DFT results

With r²SCAN+rVV10, we obtain for a free-standing (-101) film of 8 cation layers cut from monoclinic (P21/c) HfO2 (with 1 × (O replaced by 2 F) on each face per 35 Å² cell) (remark: not checked against measurements; the k-mesh can miss a band edge) an electron affinity (from the bulk band edge, mean of both faces) of 4.16 eV.
With r²SCAN+rVV10, we obtain for a free-standing (-111) film of 5 cation layers cut from monoclinic (P21/c) Hf0.5Zr0.5O2 (Hf and Zr in alternate planes, with 4 HF taken up on each face per 44 Å² cell) (remark: not checked against measurements; sensitive to the arrangement of H; the k-mesh can miss a band edge) an electron affinity (from the bulk band edge, face with the higher vacuum level) of 2.52 eV and an electron affinity (from the bulk band edge, face with the lower vacuum level) of 2.42 eV.
Calculations on an unsupported (001) nanosheet of 8 cation layers taken from the Pbcn polymorph of GeO₂ (isostructural with α-PbO₂) (pristine surface, indexed using lattice parameters 4.3, 5.3 and 4.8 Å) with r²SCAN+rVV10 (remark: not checked against measurements; the k-mesh can miss a band edge) yield an electron affinity (from the bulk band edge, mean of both faces) of 5.33 eV.
Calculations on a free-standing (01-12) film of 14 cation layers cut from α (corundum, R-3c) Ga2O3 (indexed on a 5.0 × 5.0 × 13.4 Å cell, bare) with r²SCAN+rVV10 (remark: not checked against measurements; the k-mesh can miss a band edge) yield an electron affinity (from the bulk band edge, mean of both faces) of 3.82 eV.
Calculations on an unsupported 8-cation-layer ZrO₂ (011) slab cleaved from the monoclinic P21/c phase (O → 2 F substitution, 1 per 38 Å² on each side) with one-shot HSE06 on r²SCAN+rVV10 orbitals and geometries (remark: not checked against measurements; the k-mesh can miss a band edge) yield an electron affinity (from the bulk band edge, mean of both faces) of 3.63 eV.
With one-shot HSE06 on r²SCAN+rVV10 orbitals and geometries, we obtain for a free-standing fluorite (Fm-3m) CeO₂(110) slab with 8 cation layers (HF coverage of 2 per 42 Å² on each side) (remark: not checked against measurements; sensitive to the arrangement of H; one-shot gaps come out too wide in this compound; the k-mesh can miss a band edge) an electron affinity (from the bulk band edge, face with the higher vacuum level) of 4.79 eV and an electron affinity (from the bulk band edge, face with the lower vacuum level) of 2.89 eV.
With r²SCAN+rVV10, we obtain for an isolated slab of 6 cation layers cleaved from bulk rutile TiO₂ (P42/mnm) along the (101) plane (double-sided adsorption, 2 HF per side per (2×1) cell of 50 Å²) (remark: not checked against measurements; sensitive to the arrangement of H; the k-mesh can miss a band edge) an electron affinity (from the bulk band edge, mean of both faces) of 5.51 eV.
With r²SCAN+rVV10, we obtain for an isolated slab of 6 cation layers cleaved from bulk rutile SnO₂ (P42/mnm) along the (101) plane (O → 2 Cl substitution, 1 per 27 Å² on each side) (remark: not checked against measurements; the k-mesh can miss a band edge) an electron affinity (from the bulk band edge, mean of both faces) of 6.68 eV.